Crystal; Case; Functional; Remark; Result
the aqueous cleavage of the Hf-O bond of HfF3-OSi(OH)3 (a cluster model of a silicate of Hf) by water; 3 further explicit waters, in pure water, hydrolysis; LC-ωPBE-D3(BJ)/SMD//B3LYP-D4; "this method missed its lab check; includes the metal's uptake of water; the metal may hold too few waters; forms with a further bridge, which can be much lower, were left out"; Gibbs energy of activation Δ‡G from separated reactants (hafnium–oxygen bond cleavage, T = 25 °C) -23.3 kJ/mol
acid hydrolysis of the Mo–O bond in the MoO₃ cluster model MoO₂(OH)-OMoO₂OH by aqueous H₃O⁺; 1 M etchant, no further explicit water, hydrolysis; ωB97M-V/SMD//B3LYP-D4; "this method missed its lab check; in ωB97M-V/SMD it lies below a neighboring minimum, so is no barrier from that side; includes the metal's uptake of water; the metal may hold too few waters; with so few waters the separated reactants lie too high, so the etchant seems too reactive; forms with a further bridge, which can be much lower, were left out"; Gibbs energy of activation Δ‡G from separated reactants (molybdenum–oxygen bond cleavage, T = 25 °C) 41.0 kJ/mol
NH₃-assisted hydrolysis of the Zr–O bond in the ZrO₂ cluster model Zr(OH)₃-OZr(OH)₃ in aqueous solution; 3 additional explicit water molecules, 1 M etchant, hydrolysis; PBE0-D3(BJ)/SMD//B3LYP-D4; "this method missed its lab check; in ωB97M-V/SMD it lies below a neighboring minimum, so is no barrier from that side; includes the metal's uptake of water; the metal may hold too few waters; forms with a further bridge, which can be much lower, were left out"; Gibbs energy of activation Δ‡G from separated reactants (zirconium–oxygen bond cleavage, T = 25 °C) -29.1 kJ/mol
reaction in water in which HOCl oxidizes the Si–H bond of SiH(SiH₃)₂–H (a molecular model of silicon); single-step oxidation in 1 M etchant, 3 extra water molecules treated explicitly; PBE0-D3(BJ)/SMD//B3LYP-D4; this method missed its lab check; Gibbs energy of the transition state relative to the separated reactants (Si-O forms, H-O forms, Si-H breaks, O-Cl breaks and H transfer, 25 °C) 110.8 kJ/mol